Computed values

Crystal  Space group  Case  Theory  Remark  Result
O dangling bond (backed by one Ge) with added H near the interface of GeO2 on Ge(001) (model 2)  -  a-GeO2 side of interface 2, d = 4.3 Å  r²SCAN  one site in one model; this method missed its lab check  O-H bond length, charge state 0 0.975 angstrom; harmonic O-H bond-stretching frequency, q = 0 3548 cm-1; anharmonic oxygen-hydrogen stretching wavenumber, charge 0 3302 cm-1; harmonic ν̃(O–D) for defect charge 0 2583 cm-1; anharmonic fundamental O–²H stretch wavenumber, charge state 0 2454 cm-1
bare Cu(111) surface  -  ordered monolayer of the alcohol C8H18O (R-OH → RO* + ½ H2, R = octyl), 1-molecule cell, 3.64 molecules/nm²  optB88-vdW on rev-vdW-DF2 geometries  not checked against measurements  ΔE_rxn per molecule (vs uncoated surface + gas, negative if favourable) -1.14 eV
thermal atomic layer deposition of Ru on Ru(0001) using [RuCl2(CO)3]2, HI and H2, pulsed in that order  -  doses: 10 Pa for 2 s then 100 Pa for 10 s then 100 Pa for 10 s, with 5 s purges  a mean-field microkinetic model on rev-vdW-DF2 (worse than guessing on published processes)  this model missed its lab check; the model has no sink for the precursor's carbon, so any that stays limits growth; the precursor may go on decomposing, so the real window may end far lower; by-products leave only because the model's crowding weakens their binding  low-temperature edge of the ALD window for temperatures scanned from 50 to 400 °C 50 °C
Ni + Tc system (two neutral atoms in free space)  -  lowest-lying state found, measured from the free-atom dissociation limit  scalar-relativistic CCSD(T)  not checked against measurements  interaction potential at an internuclear distance of 0.7 Å 546.4 eV; interaction potential at an internuclear distance of 1.5 Å 7.719 eV
amorphous In-Ga-Zn oxide (In:Ga:Zn = 2:1:1)  -  O atom (bonded to 3 In; 3.16 Å from the defect) at an O vacancy holding one H (charge -1; as H on metal; the missing O was bonded to 3 In and 1 Zn; nearest metals Zn at 1.9 Å, In at 2.2 Å, In at 2.2 Å, In at 2.8 Å and Zn at 3.5 Å)  LAK on r²SCAN geometries  such values missed their lab check; a learned potential made the glass; it may ionize in a larger cell; metals trap two of the electrons, and in HSE06 such forms are almost never as stable as charge +1  nuclear quadrupole coupling constant C_Q of ¹⁷O 4.50 MHz
the gas-phase dissociation InH2(NMe3) → InH2 + NMe3  -  -  PBE0-D3(BJ)//ωB97X-D3(BJ)  not checked against measurements  energy required to break the bond at T = 0 K 0.75 eV
the gas-phase protolysis SiBr4 + HCl → SiBr3Cl + HBr  -  -  PBE0-D3(BJ)//ωB97X-D3(BJ)  -  reaction enthalpy ΔHr (298 K) -4.0 kJ/mol
hydroxylated tetragonal SrTiO3(001), SrO-ended, with 3.3 OH that bridge two Sr and 3.3 lattice OH per nm²  -  etch step *Sr + *OH + HF(g) → *Sr-F + H2O(g) (HF turning OH into H2O, with its F going to Sr), periodic surface cell, 1.21 nm² in area  r²SCAN+rVV10  the surface is metastable, as it has a lower form  difference in zero-point vibrational energy between the separated products and the separated reactants 0.01 eV
V_O with added H near the a-HfO2/a-InGa3Zn2O8 interface  -  a-HfO2 side of interface 1, d = 5.8 Å  HISS  one site in one model; a lower structure may be missing; the passivant doesn't stay bonded at the defect; not checked against measurements  Eb(H) at EF = EV of a-InGa3Zn2O8 (vs. free H atom, Eb > 0 means bound) 6.37 eV; energy released on binding a free H atom, with the Fermi level at mid-gap of amorphous InGa3Zn2O8 4.47 eV; hydrogen binding energy (positive when bound, relative to the free atom) for EF at the bottom of the conduction band of amorphous InGa3Zn2O8 2.56 eV
polar Pca2₁ phase of Hf0.5Zr0.5O2 with 3.12 cat.% Ce  -  zero external stress, random alloy modelled by one Zr16Hf15CeO64 SQS  r²SCAN+rVV10  -  V per cation 33.75 Å³; mean polar displacement of the anions from their fluorite sites 0.284 angstrom
vapor-phase oxidative addition (OA) step Rh(CH2CHCH2)(CO) + Si2H6 → Rh(CH2CHCH2)(SiH3)2(CO)  -  -  transition-state theory with Eckart tunneling on PW6B95-D3(BJ)//ωB97X-D3(BJ)  the same calculation in ωB97M-V missed its lab check on rates; in ωB97M-V at 300 °C it's limited by collisions, so only an upper bound; overstated, as the saddle lies below the reactants; may be far slower at low pressure  log₁₀[k∞(100 °C)/(cm³ molec⁻¹ s⁻¹)] -9.5; log₁₀[k∞(200 °C)/(cm³ molec⁻¹ s⁻¹)] -9.4; log₁₀[k∞(300 °C)/(cm³ molec⁻¹ s⁻¹)] -9.4; log₁₀[k∞(400 °C)/(cm³ molec⁻¹ s⁻¹)] -9.4
gas-phase reaction Zr(CH3)2Cp2 → Zr(CH2)Cp2 + CH4  -  -  rev-vdW-DF2//PBE0-D3(BJ)  the same calculation in ωB97M-V missed its lab check on main-group barriers; the saddle lies below the separated products  Eyring activation enthalpy at 298 K (single step) 136.8 kJ/mol
gaseous CuC5F3H9O5P in the saturated vapor over solid Cu4(C3H9O3P)4(O2CCF3)4 (C3H9O3P has SMILES COP(OC)OC)  -  molecular crystal, space group P-1, 2 formula units per primitive cell, an ordered model of a disordered crystal  r²SCAN+rVV10//rev-vdW-DF2  the same calculation in rev-vdW-DF2 missed its lab check on differences between like compounds; melting and decomposition are ignored; a very soft mode may overstate the entropy and pressure  mole fraction at T(P_vap = 1 Torr) 1
substrate-free HfO2 film with a thickness of 8 cation layers, cut parallel to the (101) plane of the polar Pca21 crystal  -  polar axis along c, under +3% biaxial strain, 1 OH⁻ adsorbed on the positive surface and 1 H⁺ on the negative surface per 39 Å² cell  r²SCAN+rVV10  not checked against measurements  interlayer spacing between cation layers 1 and 2 (numbered from the positively polarized surface) 1.319 angstrom; interlayer spacing between cation layers 2 and 3 (numbered from the positively polarized surface) 1.958 angstrom; interlayer spacing between cation layers 3 and 4 (numbered from the positively polarized surface) 1.713 angstrom; interlayer spacing between cation layers 4 and 5 (numbered from the positively polarized surface) 1.807 angstrom; interlayer spacing between cation layers 5 and 6 (numbered from the positively polarized surface) 1.725 angstrom; interlayer spacing between cation layers 6 and 7 (numbered from the positively polarized surface) 1.889 angstrom
MoONCl adsorbed on the Mo/N-terminated (001) surface of β-Mo2N  -  -  r²SCAN+rVV10//rev-vdW-DF2  the same calculation in rev-vdW-DF2 missed its lab check  formation energy relative to Mo(s), HCl(g), NH3(g), H2O(g) and H2(g) -2.77 eV
CF4 adsorbed on bare monoclinic ZrO2(-111)  -  coverage 0.75 per nm², intact  r²SCAN+rVV10  not checked against measurements  E_slab+ads − E_slab − E_ads,free -0.42 eV
the reaction Si3H8* + Cl* → SiH3SiH2SiH2* + HCl* on Co/Si-terminated CoSi(100)  -  -  rev-vdW-DF2  -  silicon-hydrogen distance in the activated complex (bond being broken) 2.75 angstrom; d(H–Cl) at the transition state for the incipient bond 1.54 angstrom; magnitude of the TS imaginary frequency with the slab atoms held fixed 745 cm-1; net charge on the adsorbate at the saddle point (Bader partitioning) -0.08 e; ΔE_ZPE‡ for the forward reaction -0.10 eV
gaseous InCl3(PMe3)  -  name: trichloro(trimethylphosphine)indium  ωB97M-V without VV10//ωB97X-D3(BJ)  -  electric dipole moment 8.55 D
amorphous Ga2O3  -  O atom (neighbours Ga at 1.77 Å (which has 4 O), Ga at 1.94 Å (3 O), Ga at 1.95 Å (6 O); 3.23 Å from the defect) at an O vacancy (charge 0; the missing O was bonded to 3 Ga; nearest metals Ga at 1.7 Å, Ga at 1.9 Å, Ga at 3.1 Å, Ga at 3.2 Å and Ga at 3.7 Å)  r²SCAN  such values missed their lab check; a learned potential made the glass; includes a lasting rearrangement of the glass  nuclear quadrupole coupling constant C_Q of ¹⁷O 5.03 MHz; electric-field-gradient (EFG) asymmetry η 0.35
an isolated pair of neutral Ag and Ta atoms  -  lowest electronic state found, head-on collision, by centre-of-mass energy  scalar-relativistic MP2  not checked against measurements; lacks spin-orbit coupling, which matters here  minimum internuclear distance at a collision energy of 1 eV 2.021 angstrom; minimum internuclear distance at a collision energy of 3 eV 1.895 angstrom; minimum internuclear distance at a collision energy of 10 eV 1.679 angstrom; minimum internuclear distance at a collision energy of 30 eV 1.447 angstrom; minimum internuclear distance at a collision energy of 100 eV 1.187 angstrom
gaseous IrCp(CO)2⁻  -  doublet, anion of: dicarbonyl(cyclopentadienyl)iridium  ωB97X-D3(BJ)  -  Hirshfeld atomic charge of Ir 0.00 e; Hirshfeld charge on the Cp ligand -0.46 e; Hirshfeld q_min(CO ligand) -0.28 e; most positive Hirshfeld charge on a single CO ligand -0.26 e; Hirshfeld spin density on Ir 0.36; Hirshfeld spin on Cp 0.23
amorphous indium gallium zinc oxide with an atomic ratio of In:Ga:Zn = 2:3:1  -  O atom (bonded to 3 Ga; 3.87 Å from the defect) at interstitial H (charge +1; as a hydroxyl; nearest metals Ga at 2.4 Å, Ga at 2.7 Å, In at 2.7 Å, Zn at 2.8 Å and Ga at 2.9 Å)  LAK on r²SCAN geometries  such values missed their lab check; a learned potential made the glass  nuclear quadrupole coupling constant C_Q of ¹⁷O 4.63 MHz
amorphous Si3N4 with 4.3 NH2 and 4.3 NH per nm²  -  etch step (*N)2(*NH)Si(NH2) + HF(g) + HF(g) → (*N)(*NH)SiF(NH2) + *NH + HF(g) (HF breaking the Si-N back bond (to *N), with a second HF as the proton's relay), at the Si that starts bonded to N at 1.71, N at 1.71, N at 1.81 and N at 1.85 Å, whose 1.81 Å bond breaks, 1.16 nm² cell  r²SCAN+rVV10  its edge-sharing tetrahedra may be unusually reactive; one patch of a glass that a learned potential made; one site of one small amorphous model; the surface is metastable, as it has a lower form  newly formed Si–F bond distance in the product state 1.69 angstrom; newly formed N–H bond distance in the product state 1.02 angstrom
columbium  Im-3m, No. 229  Ru_i migration  PBEsol on r²SCAN geometries  the same calculation in r2SCAN missed its lab check  E_saddle,max − E_sub 3.84 eV
Al-doped polar orthorhombic ZrO2 (Pca2₁) with Al on 6.25% of cation sites and charge-compensating vacancies on 1.56% of O sites  -  (001) thin film under +1% biaxial strain, one quasirandom Zr30Al2O63 supercell  GGA-PBEsol  not checked against measurements  tr(ε^S)/3 (static, relative) 30.7; clamped out-of-plane dielectric constant of the film (static) 37.3; mean optical dielectric constant 5.38; long-axis (a) static dielectric constant, strain-clamped 22.6; εb at fixed strain (static) 32.0; ε33^S (static, polar axis c) 37.3
reactant complex of the gas-phase reaction Hf(CH3O)(MeCp)2(CH3) + cyclo[OSiH2OSiH2] → Hf(OSiH2OSiH2OCH3)(MeCp)2(CH3)  -  singlet; second reactant: a molecular model of a siloxane ring of two Si; surface modeled: silica  ωB97X-D3(BJ)  -  r_Hf–O (bond cleaved in the reaction) 2.20 angstrom; hafnium-oxygen bond order from Mayer analysis for the bond that the reaction breaks 0.39; r_Si–O (bond cleaved in the reaction) 1.72 angstrom; silicon-oxygen bond order from Mayer analysis for the bond that the reaction breaks 0.97; hafnium–oxygen distance for the bond that the reaction forms 4.12 angstrom; Hf-O Mayer bond order (bond formed by the reaction) 0.00
O atom loss from gaseous PtO2 to form PtO  -  -  PBE0-D3(BJ)//ωB97X-D3(BJ)  not checked against measurements  energy required to break the bond at T = 0 K 4.47 eV
reaction Mo(N(CH3)2)4* + H* → Mo(N(CH3)2)3* + HN(CH3)2* on Mo(110) precovered with 4.6 H per nm²  -  slab area 1.75 × 10⁻¹⁴ cm² per cell  harmonic transition-state theory on rev-vdW-DF2  this method missed its lab check on clean surfaces' barriers; may be too fast, as any rise to the separated fragments isn't counted  base-10 logarithm of the per-site forward rate constant in s⁻¹ at 200 °C and unit coverages -0.7; base-10 logarithm of the per-site forward rate constant in s⁻¹ at 300 °C and unit coverages 1.7; base-10 logarithm of the per-site forward rate constant in s⁻¹ at 400 °C and unit coverages 3.4
4H-carborundum  -  Si-site vacancy (V_Si), 4H polytype, charge state -2, S = 1, at the quasi-cubic Si site, approximately Cs symmetry  DD-PBE0 on HSE06 geometries  not fully relaxed  spin population summed over all C atoms 1.90 electrons; spin population summed over all Si atoms 0.10 electrons
gas-phase reaction MoO2(tBu-amd)2 + H2 → MoO2H(tBu-amd) + HtBu-amd  -  tBu-amd: N,N'-di-tert-butylacetamidinato  ωB97M(2)//PBE0-D3(BJ)  not checked against measurements  enthalpy of activation, ΔH‡, at T = 298 K for a single step, with separated reactants as the zero of enthalpy 149.2 kJ/mol
the 180° domain wall on (11-20) in wurtzite MgSe  -  the armchair inversion boundary  r²SCAN+rVV10  not checked against measurements  EDW 97.4 mJ/m²; areal energy barrier for rigid domain-wall motion by one step 96.7 mJ/m²; threshold field for barrier-free displacement of the whole domain wall at 0 K 19 MV/cm; ΔP (across the wall) 101.0 μC/cm²
bond cleavage in SiHN(CH3)2* yielding N(CH3)2* and SiH* on a hexagonal MoSi2(10-11) surface terminated by Si atoms  -  -  harmonic transition-state theory on rev-vdW-DF2  this method missed its lab check on barriers  base-10 logarithm of the forward reaction rate constant in s⁻¹ at 200 °C 8.1; base-10 logarithm of the forward reaction rate constant in s⁻¹ at 300 °C 9.0; base-10 logarithm of the forward reaction rate constant in s⁻¹ at 400 °C 9.7; log10 of the backward rate constant in site⁻¹ s⁻¹ at 300 °C and unit coverages 7.8